Task: estimate the r²SCAN+rVV10 result for the La-Cu-Bi compound La3Cu3Bi4 (I-43d, no. 220).
Answer: slope of ω(P) for the highest-energy phonon 4.6 cm-1/GPa, γi of the highest-frequency mode 2.00, minimum Grüneisen coefficient of vibrational modes with wavenumbers of at least 50 cm-1 1.1 and elastic bulk modulus 70 GPa

Q: What does DFT-r2SCAN give for rock-salt scandium monoselenide (Fm-3m, no. 225)?
A: The slope of ω(P) for the highest-energy phonon is 5.6 cm-1/GPa, the γi of the highest-frequency mode is 2.07, the minimum Grüneisen coefficient of vibrational modes with wavenumbers of at least 50 cm-1 is 2.07 and the elastic bulk modulus is 88 GPa.

Task: estimate the DFT-r2SCAN result for zirconium tantalum carbide (Zr2TaC2) (C2/c, no. 15).
Answer: slope of ω(P) for the highest-energy phonon 4.2 cm-1/GPa, γi of the highest-frequency mode 1.20, minimum Grüneisen coefficient of vibrational modes with wavenumbers of at least 50 cm-1 0.4 and elastic bulk modulus 188 GPa

Task: estimate the r²SCAN+rVV10 result for bismuth selenide (Bi8Se9) (R-3m, no. 166).
Answer: slope of ω(P) for the highest-energy phonon 2.5 cm-1/GPa, γi of the highest-frequency mode 0.45, minimum Grüneisen coefficient of vibrational modes with wavenumbers of at least 50 cm-1 0.0 and elastic bulk modulus 32 GPa

Q: What does r²SCAN+U give for tantalum vanadium oxide (Ta3VO8) (Cm, no. 8)?
A: The slope of ω(P) for the highest-energy phonon is 3.9 cm-1/GPa, the γi of the highest-frequency mode is 0.62 and the elastic bulk modulus is 141 GPa.

Task: estimate the DFT-r2SCAN result for chalcopyrite zinc germanium arsenide.
Answer: slope of ω(P) for the highest-energy phonon 4.7 cm-1/GPa, γi of the highest-frequency mode 1.21, minimum Grüneisen coefficient of vibrational modes with wavenumbers of at least 50 cm-1 -1.1 and elastic bulk modulus 70 GPa

Q: What does DFT-r2SCAN give for vanadium gallium carbide (V3GaC) (Cmcm, no. 63)?
A: The slope of ω(P) for the highest-energy phonon is 3.5 cm-1/GPa, the γi of the highest-frequency mode is 0.96, the minimum Grüneisen coefficient of vibrational modes with wavenumbers of at least 50 cm-1 is -0.1 and the elastic bulk modulus is 191 GPa.

Task: estimate the DFT-r2SCAN result for yttrium silicide (YSi3) (I4/mmm, no. 139).
Answer: slope of ω(P) for the highest-energy phonon 3.8 cm-1/GPa, γi of the highest-frequency mode 0.87, minimum Grüneisen coefficient of vibrational modes with wavenumbers of at least 50 cm-1 0.27 and elastic bulk modulus 92 GPa